Computed values

Formula, Symmetry, Case, Theory, Remark, Substitutional energy [eV]
hexagonal MnSe2TaTe2, P-6m2, "lead dopant on a manganese site, substituted fraction x = 1/4", GGA-PBE, not the ground state; doubtful: it includes the strain energy of another functional's geometry, 1.88
orthorhombic Al6Cu5Ir, Pmmm, "gold dopant on a copper site (next to 8 Al, 5 Cu and 1 Ir), substituted fraction x = 1/10", r2SCAN+rVV10, doubtful: it includes the strain energy of another functional's geometry, 0.07
monoclinic O9Pb3Ti2Zr, Cm, "chlorine dopant on an oxygen site (site 3 of 6), substituted fraction x = 1/18", SevenNet-l3i5 (machine-learned potential), doubtful: it relaxed to a cell whose proportions differ from the given one's by over 8%, 2.10
Ge3Si3N8, R-3m, "S substituting for N (next to 3 Ge and 1 Si), 1 in 16", MACE-MPA-0 (machine-learned potential), -, 3.97
SiGeC2, P-4m2, "B substituting for C (next to 4 Si), 1 in 16", PET-OMat-S (machine-learned potential), -, 1.68
monoclinic NiPdSi2, P21/m, "gold dopant on a palladium site, substituted fraction x = 1/8", GGA-PBE, -, 1.34
trigonal NbSSe3Ta, P3m1, "lutetium dopant on a tantalum site, substituted fraction x = 1/4", PBE+D3(BJ), doubtful, -0.52
trigonal Mn2Na14O9, P-3, "phosphorus dopant on an oxygen site (site 3 of 3), substituted fraction x = 1/9", GGA-PBEsol, -, 3.93
tetragonal Ba2O6SnZr, P4/mmm, "niobium dopant on a zirconium site, substituted fraction x = 1/4", GGA-PBEsol, -, 2.34
hexagonal C2NbTa, P-6m2, "lead dopant on a tantalum site (site 1 of 2), substituted fraction x = 1/9", r²SCAN, -, 6.39
tetragonal Br2LuO2Sc, P4mm, "selenium dopant on a bromine site (8-fold site), substituted fraction x = 1/8", GGA-PBE, doubtful: it includes the strain energy of another functional's geometry, 2.46
rhombohedral MgTe2Zn, R3m, "silver dopant on a zinc site (site 1 of 2), substituted fraction x = 1/8", r2SCAN+D3(BJ)-ATM, doubtful: it includes the strain energy of another functional's geometry, 1.57
CSnZr2 MAX phase, P63/mmc, "boron dopant on a carbon site, substituted fraction x = 1/8", GGA-PBEsol, doubtful: it includes the strain energy of another functional's geometry, 0.75
trigonal Al10MoW, P312, "lead dopant on an aluminum site (site 2 of 5), substituted fraction x = 1/30", GGA-PBE, -, 2.59
trigonal SSnTe, P3m1, "nitrogen dopant on a sulfur site (site 1 of 2), substituted fraction x = 1/8", rev-vdW-DF2, doubtful: it includes the strain energy of another functional's geometry, 2.70
cubic In3N4Y, Pm-3m, "carbon dopant on a nitrogen site (next to 4 In and 2 Y), substituted fraction x = 1/16", MACE-MPA-0 (machine-learned potential), -, 2.62